Calculated properties

cubic antiperovskite SnBa₃O was studied in MACE-MPA-0 (machine-learned potential), where its bulk modulus equals 40 GPa.
Zn₅AuPd₄ (space group P4/mmm) was studied in DFT (PBEsol), where its bulk modulus equals 160 GPa.
ScTa2Ga4 (space group I4/mmm) was studied in MACE-MPA-0 (machine-learned potential), where its bulk modulus equals 123 GPa.
Within PET-OMat-S+D3(BJ) (machine-learned potential), ZrPdGe (space group Pnma) is found to have a bulk modulus of 158 GPa.
ZnTa₈ (space group I4/mmm) was studied in DFT (PBEsol), where its bulk modulus equals 195 GPa.
GaAl3As2Sb2 (space group Pm) was studied in DFT (r2SCAN), where its bulk modulus equals 64 GPa.
Within MACE-MPA-0 (machine-learned potential), NiBaSi (space group Cmce) is found to have a bulk modulus of 58 GPa.
Within DFT (PBEsol), CrPd8 (space group I4/mmm) (remark: not the ground state) is found to have a bulk modulus of 198 GPa.
Zr4Ir4Si3Ge (space group Pm) was studied in DFT (r2SCAN), where its bulk modulus equals 210 GPa.
Within DFT (PBEsol), Cu₂WNbTi₂ (space group P4mm) is found to have a bulk modulus of 173 GPa.
CoRuNiGa3 (space group I4/mmm) was studied in PET-OMat-S (machine-learned potential), where its bulk modulus equals 171 GPa.
Within rVV10, ZrSiS₄ (space group P2/m) is found to have a bulk modulus of 40 GPa.
Sc2AsS (space group R-3m) was studied in DFT (PBEsol), where its bulk modulus equals 99 GPa.
BaCaZnIn (space group F-43m) was studied in DFT (r2SCAN), where its bulk modulus equals 29 GPa.
Within EAM (force field), Ta8Pd (space group I4/mmm) is found to have a bulk modulus of 183 GPa.
Within DFT (PBEsol), Mg2SeTe (space group R-3m) is found to have a bulk modulus of 57 GPa.
Within DFT (PBEsol), In₃PdRu₂Sc₃ (space group P-62m) is found to have a bulk modulus of 118 GPa.
Within SevenNet-l3i5 (machine-learned potential), GaRh₂CaSi (space group I4mm) is found to have a bulk modulus of 108 GPa.
Within DFT (PBEsol), InPd₂SrSi (space group P4/nmm) is found to have a bulk modulus of 93 GPa.
Within DFT (r2SCAN), Cu₃CaSi₂Ge₂O₁₂ (space group C2/m) is found to have a bulk modulus of 254 GPa.
AgZn (space group Fd-3m) was studied in SevenNet-0 (machine-learned potential), where its bulk modulus equals 84 GPa.
Within PET-OMat-S (machine-learned potential), Ni₄PtPd₄Co₄ (space group I4/m) is found to have a bulk modulus of 172 GPa.
SiGe₄C₃ (space group I-42m) was studied in DFT (r2SCAN), where its bulk modulus equals 145 GPa.
GaZn₂Au₂Sc (space group P-3m1) was studied in DFT (PBEsol), where its bulk modulus equals 107 GPa.
Within DFT (PBEsol), VMo₂O₆ (space group P4₂/mnm) (remark: doubtful) is found to have a bulk modulus of 273 GPa.
Ga₂InRhSc₄ (space group R-3m) was studied in DFT (PBEsol), where its bulk modulus equals 94 GPa.
TiZrMn₄Se₈ (space group P-1) was studied in PET-OMat-S (machine-learned potential), where its bulk modulus equals 40 GPa.
IrCo₃Sb₄P₄ (space group P1) was studied in PET-OMat-S+D3(BJ) (machine-learned potential), where its bulk modulus equals 144 GPa.
Cd₂Zn₂Pd₄PtNi₃Sc₄ (space group Fmm2) was studied in MACE-MPA-0 (machine-learned potential), where its bulk modulus equals 112 GPa.
Ag₃CdCa₄ (space group Im-3m) was studied in DFT (PBEsol), where its bulk modulus equals 40 GPa.
Within MEAM (force field), Pd8Al (space group I4/mmm) is found to have a bulk modulus of 191 GPa.
Pd₂Ni₂PtZr (space group Imm2) was studied in DFT (PBEsol), where its bulk modulus equals 214 GPa.